{"compound": "CdZn4S3Te2", "space_group": "R3m, no. 160", "method": "PET-MAD-S 1.6 (machine-learned potential)", "lowest optical phonon at the zone centre (negative if imaginary) [cm⁻¹]": 31.29}
{"compound": "TiReFeCo", "space_group": "P4mm, no. 99", "method": "DFT (LDA)", "lowest optical phonon at the zone centre (negative if imaginary) [cm⁻¹]": 155.8}
{"compound": "Li2NbBiO6", "space_group": "R-3", "method": "MACE-MPA-0 (machine-learned potential)", "lowest optical phonon at the zone centre (negative if imaginary) [cm⁻¹]": 118.7}
{"compound": "HfZrSi2", "space_group": "Pmc21", "method": "PET-OMat-S (machine-learned potential)", "lowest optical phonon at the zone centre (negative if imaginary) [cm⁻¹]": 113.5}
{"compound": "Li2MnCoAs2", "space_group": "P-4m2", "method": "PET-OMat-S (machine-learned potential)", "lowest optical phonon at the zone centre (negative if imaginary) [cm⁻¹]": 118.4}
{"compound": "CoNiCuAl3", "space_group": "Amm2, no. 38", "method": "SevenNet-l3i5 (machine-learned potential)", "lowest optical phonon at the zone centre (negative if imaginary) [cm⁻¹]": 20.21}
{"compound": "Sc2InAl2N5", "space_group": "C2/m, no. 12", "method": "PET-OMAD-S (machine-learned potential)", "lowest optical phonon at the zone centre (negative if imaginary) [cm⁻¹]": 142.2}
{"compound": "Zr4AlPb", "space_group": "P-6m2, no. 187", "method": "SevenNet-0 (machine-learned potential)", "lowest optical phonon at the zone centre (negative if imaginary) [cm⁻¹]": 34.45}
{"compound": "WAlN2", "space_group": "P3m1, no. 156", "method": "DFT-PBE", "lowest optical phonon at the zone centre (negative if imaginary) [cm⁻¹]": 173.8}
{"compound": "FePd (iron palladium)", "space_group": "P6_3/mmc, no. 194", "method": "MEAM (force field)", "lowest optical phonon at the zone centre (negative if imaginary) [cm⁻¹]": 55.75}
{"compound": "YSc4N5", "space_group": "C2/m, no. 12", "method": "PET-OMat-S (machine-learned potential)", "lowest optical phonon at the zone centre (negative if imaginary) [cm⁻¹]": 174.9}
{"compound": "PbCdSSe", "space_group": "R3m, no. 160", "method": "PET-OMAD-S (machine-learned potential)", "lowest optical phonon at the zone centre (negative if imaginary) [cm⁻¹]": 64.97}
{"compound": "BaPbSSe", "space_group": "R3m", "method": "SevenNet-0 (machine-learned potential)", "lowest optical phonon at the zone centre (negative if imaginary) [cm⁻¹]": 16.75}
{"compound": "Ba2SrSi6", "space_group": "P-3m1, no. 164", "method": "PET-OMat-S (machine-learned potential)", "lowest optical phonon at the zone centre (negative if imaginary) [cm⁻¹]": 62.38}
{"compound": "TaNbP2", "space_group": "Pc, no. 7", "method": "MACE-MPA-0 (machine-learned potential)", "lowest optical phonon at the zone centre (negative if imaginary) [cm⁻¹]": 97.81}
{"compound": "RuCoSi2", "space_group": "P2_1, no. 4", "method": "SevenNet-0 (machine-learned potential)", "lowest optical phonon at the zone centre (negative if imaginary) [cm⁻¹]": 105.9}